Formula  Symmetry  lab value  Functional  Remark  Result
CsSbO(OH)<sub>4</sub>  P-1  -  HSE06  -  calculated direct band gap 5.48 eV; calculated band-gap energy (incl. SOC) 5.43 eV; calculated lowest direct energy gap with spin–orbit effects 5.49 eV
TiPd<sub>4</sub>Au<sub>4</sub>  I4/mmm  -  r2SCAN  -  interband ε<sub>2</sub> at 0.5 eV 65; interband ε<sub>2</sub> at 0.75 eV 46; interband ε<sub>2</sub> at 1 eV 36; interband ε<sub>2</sub> at 1.25 eV 48; interband ε<sub>2</sub> at 1.5 eV 47; interband ε<sub>2</sub> at 2 eV 28
Mg<sub>3</sub>Rh<sub>3</sub>Sb  R-3m  -  r2SCAN  -  shear modulus 55.8 GPa; tensile modulus 145 GPa; Poisson's ratio (μ) 0.30; ρ 7.01 g/cm3; bulk modulus 118 GPa; Ranganathan–Ostoja-Starzewski anisotropy index 0.28
MnRu<sub>2</sub>  C2/m  -  r2SCAN  -  formation energy from the elements -0.06 eV/atom
Mn2TeSe3  Pm  -  r2SCAN+rVV10  metallic, and in good metals electrons carry most of the heat  Pugh's ratio B/G 2.17; speed of sound (longitudinal) 3.21 km/s; transverse sound velocity 1.72 km/s; average speed of sound 1.92 km/s; Debye characteristic temperature 203 K; glass limit of κ<sub>lat</sub> 0.47 W/m-K
As<sub>2</sub>O<sub>3</sub> (arsenious oxide)  P4<sub>2</sub>/n  As2O3 (claudetite): refractive index 1.92 (biaxial crystal); As2O3 (cubic (arsenolite), Fd-3m): refractive index 1.755 (single crystal, at 589 nm)  r2SCAN+rVV10 shifted to the HSE06 gap  -  real part of the refractive index at 589 nm with the electric field perpendicular to c 1.97; refractive index at 589 nm for light polarized along c 1.83
HfRh<sub>2</sub>Cu  P4/mmm  -  r2SCAN  -  DOS at E<sub>F</sub> with SOC 0.80 per eV per atom; E<sub>coh</sub> with spin-orbit coupling 5.80 eV/atom
RbTaI6  F-43m  -  HSE06  -  calculated direct band gap 1.59 eV; calculated band-gap energy (incl. SOC) 1.36 eV; calculated lowest direct energy gap with spin–orbit effects 1.36 eV
LaGa  Pm-3m  -  r2SCAN  -  interband ε<sub>2</sub> at 0.5 eV 3.4; interband ε<sub>2</sub> at 0.75 eV 25; interband ε<sub>2</sub> at 1 eV 46; interband ε<sub>2</sub> at 1.25 eV 52; interband ε<sub>2</sub> at 1.5 eV 45; interband ε<sub>2</sub> at 2 eV 24
Sr<sub>2</sub>Pd<sub>4</sub>GaSi<sub>3</sub>  P-4m2  -  r2SCAN  -  interband ε<sub>2</sub> at 3 eV 3.8; interband ε<sub>2</sub> at 5 eV 5.5
Fe5P6TeO24  P1  -  r2SCAN+U  -  mean Bader basin volume V<sub>Bader</sub> of Fe 8.9 Å3; mean Bader basin volume V<sub>Bader</sub> of P 2.8 Å3; mean Bader basin volume V<sub>Bader</sub> of Te 12.2 Å3; mean Bader basin volume V<sub>Bader</sub> of O 15.2 Å3
C<sub>12</sub>H<sub>14</sub>Br<sub>2</sub>I<sub>4</sub>N<sub>2</sub>Pb  P2<sub>1</sub>/c  -  r2SCAN shifted to the HSE06 gap with spin–orbit coupling  -  refractive index for 589 nm light polarised parallel to the b-axis 2.15; real part of the refractive index at 589 nm with the electric field 26° off the a axis 2.25; n (λ = 589 nm, E at 36° to c) 2.33
C<sub>4</sub>H<sub>12</sub>CoO<sub>9</sub>  Cc  -  r2SCAN+U+rVV10  -  B<sub>0</sub> 25 GPa
Sr<sub>3</sub>Sn<sub>2</sub>O<sub>7</sub>  Cmcm  -  HSE06  -  calculated VBM–CBM gap 4.09 eV
KBa<sub>2</sub>V<sub>2</sub>F<sub>11</sub>  C2/m  -  r2SCAN+U  -  Bader partial charge averaged over K sites 0.94 e; Bader partial charge averaged over Ba sites 1.74 e; Bader partial charge averaged over V sites 2.09 e; Bader partial charge averaged over F sites -0.78 e
Y<sub>3</sub>Co<sub>4</sub>Al<sub>4</sub>  I-43m  -  r2SCAN  -  shortest Co–Al distance 2.30 angstrom; shortest Y–Al distance 3.00 angstrom
AuSnSe<sub>2</sub>  R-3m  -  r2SCAN  metallic, and in good metals electrons carry most of the heat  Pugh's ratio B/G 3.24; speed of sound (longitudinal) 3.55 km/s; transverse sound velocity 1.66 km/s; average speed of sound 1.87 km/s; Debye characteristic temperature 196 K; glass limit of κ<sub>lat</sub> 0.48 W/m-K
Li<sub>3</sub>Mn<sub>3</sub>CrO<sub>8</sub>  C2/m  -  HSE06  -  calculated direct band gap 2.09 eV
C<sub>7</sub>H<sub>6</sub>Cl<sub>2</sub>N<sub>2</sub>S  P-1  -  r2SCAN+rVV10  -  energy above hull (E<sub>hull</sub>) 264 meV atom⁻¹; cohesive energy of the solid 4.73 eV/atom; ρ 1.71 g/cm3
Fr<sub>4</sub>HgP<sub>2</sub>  R-3m  -  r2SCAN+rVV10  -  mean atomic volume 45.6 Å³/atom
CsAgPb<sub>2</sub>Br<sub>6</sub>  R3  -  r2SCAN+rVV10  -  energy above hull (E<sub>hull</sub>) 81 meV atom⁻¹; cohesive energy of the solid 2.99 eV/atom; ρ 5.26 g/cm3; E<sub>form</sub> (SOC) -1.026 eV/atom
Ba<sub>3</sub>SnAs<sub>4</sub>  Pnma  -  r2SCAN+rVV10  -  energy above hull (E<sub>hull</sub>) 28 meV atom⁻¹; cohesive energy of the solid 3.88 eV/atom; ρ 5.43 g/cm3; E<sub>form</sub> (SOC) -1.077 eV/atom
La<sub>3</sub>AuSiSe<sub>7</sub>  P6<sub>3</sub>  -  r2SCAN+rVV10  -  shortest Si–Se distance 2.25 angstrom; shortest Au–Se distance 2.53 angstrom; shortest La–Se distance 3.03 angstrom
ScCuAg<sub>2</sub>  I-4m2  -  r2SCAN  -  DOS(E<sub>F</sub>) 0.40 per eV per atom